First-principles data

r2SCAN predicts that a Ge dangling bond (backed by three Ge) near the interface of HfO2 on Ge(001) (0.6 Å into the Ge from interface 1, the upper (001) face of Ge against HfO2, total charge 0, reaction: Ge-H → H in one of that atom's back bonds) (remark: one path at one site in one model; the bonds that change differ from those named; the reactants have a lower arrangement; not checked against measurements) has an energy of the initial state relative to the neutral passivated site alone of 0.08 eV.